Simulation summary

When gaseous Si(SiH3)Cl2 (name: dichloro(silyl)silicon) is calculated with binary-encounter-Bethe (BEB) theory on Hartree-Fock orbitals with an ωB97M-V threshold (remark: not checked against measurements), the electron-impact TICS at 70 eV is 13.4 Å², the electron-impact TICS at 100 eV is 12.6 Å², the electron-impact TICS at 200 eV is 9.51 Å², the electron-impact TICS at 500 eV is 5.34 Å² and the electron-impact TICS at 1000 eV is 3.18 Å².

When the reaction Nb-O + H2O → Nb-OH + H-O of one molecule with one Nb-O bond in amorphous Nb2O5 (mean over 3 typical bonds) is calculated with r2SCAN+rVV10 (remark: barely checked against measurements; a learned potential made the glass; probably about 0.2 eV too low, to judge by coupled cluster on molecules; the search is unsure in glasses with a metal; at some sites the attacked bond doesn't fully break), the relative TS energy ΔETS (w.r.t. the gas-phase reactant and guest-free glass) is 0.49 eV.

We ran HSE on O migration by the interstitial mechanism in diamond cubic Si (space group Fd-3m) (path: the lowest for long-range travel, charge 0) (remark: the same calculation in r2SCAN missed its lab check) and found that its lowest principal value of the elastic dipole difference, saddle point minus orientation-averaged ground state (positive = expansive) is -9.3 eV, its middle principal value of the elastic dipole difference between the transition state and the orientational average of the ground state, positive for expansion is -3.7 eV and its largest eigenvalue of ΔPij = Pij(saddle) − ⟨Pij(ground state)⟩ averaged over orientations (positive for lattice expansion) is -0.8 eV.

We ran transition-state theory on r2SCAN+rVV10 on the reaction SiH2Cl2 → SiH2Cl* + Cl* on unpassivated, adsorbate-free p(2x2) Si₀.₅Ge₀.₅(100) with buckled surface dimers (surface cell area 1.22 nm², p = 10 Pa) (remark: this method missed its lab check on sticking probabilities; a lower path may exist; a lower, reacted state exists; one random arrangement of the alloy) and found that its Arrhenius activation energy of the reaction from the adsorbed state at 250 °C is 0.16 eV, its log10(A / s⁻¹) for the reaction from the adsorbed state at 250 °C is 11.6, its log10 of the rate constant from the adsorbed state in s⁻¹ at 250 °C is 10.1, its log10 of the back-reaction rate constant in s⁻¹ at 250 °C is -3.0 and its log10 of the site-normalised forward rate (s⁻¹) at 250 °C, reverse step neglected is 2.1.

When an In atom (bonded to 6 O at 2.09 to 2.54 Å) in amorphous In2O3 (defect-free, quenched sample 2) is calculated with LAK on r2SCAN geometries (remark: such values missed their lab check, which had only other elements; a learned potential made the glass), the ¹¹⁵In quadrupolar coupling constant C_Q is 186 MHz.

When a Hf atom (in Cl3HfOZn; bonded to O and 3 Cl) of the adsorbed product of the step Zn-O-H* + HfCl4 → Zn-O-HfCl3* + HCl (earlier: ZnMe2 binds at O-H and loses Me as CH4, then H2O replaces the grafted group's Me with OH, releasing CH4) on (101) face of alpha-cristobalite SiO₂ carrying 4.9 hydroxyls per square nanometre as single silanols (surface coverage 0.61 nm⁻²) is calculated with r2SCAN+rVV10 (remark: the product may have lower forms), the d(Hf–O) is 1.84 Å, the shortest Hf–Cl bond is 2.33 Å, the max. Hf-Cl bond distance is 2.36 Å and the height above the topmost non-hydrogen atom of the adsorbate-free surface is 2.4 Å.

When a ferroelectric Pca2_1 Hf₀.₅Zr₀.₅O₂(001) film sandwiched between Mo(111) electrodes under short-circuit conditions (8 cation planes thick, ordered alloy, bcc Mo strained to fit the film, abrupt single-domain model, polarization counted from cubic fluorite, planes counted from the interface that the polarization points away from) is calculated with r2SCAN+rVV10 (remark: not checked against measurements; the electrode is strained by up to 6.3%; an electrode reconstructed), the layer-averaged cation Bader charge (cation layer 1) is 2.55 e, the layer-averaged cation Bader charge (cation layer 2) is 2.67 e, the layer-averaged cation Bader charge (cation layer 3) is 2.67 e, the layer-averaged cation Bader charge (cation layer 4) is 2.67 e, the layer-averaged cation Bader charge (cation layer 5) is 2.67 e and the layer-averaged cation Bader charge (cation layer 6) is 2.67 e.

We ran r2SCAN+rVV10 on SiH₄ on the bare (001) surface of anatase TiO₂ (associative (non-dissociative) adsorption at 0.78 nm⁻²) (remark: the real surface's reconstruction is left out; at best metastable, as a reacted form is lower in r2SCAN+rVV10) and found that its surface deformation energy is 1.19 eV, its deformation energy of the adsorbate is 2.34 eV, its interaction energy between the distorted adsorbate and distorted surface is -4.80 eV, its nonlocal dispersion contribution to the adsorption energy is -0.22 eV, its adsorption-induced change in zero-point energy is 0.09 eV and its highest harmonic wavenumber of the adsorbate is 2213 cm-1.